[PBEsol] TiNiSi-type MnCoGe: resistivity at room temperature with current parallel to a = 41 μΩ-cm, ρ (I ∥ b) at room temperature = 29 μΩ-cm, resistivity parallel to c at room temperature = 34 μΩ-cm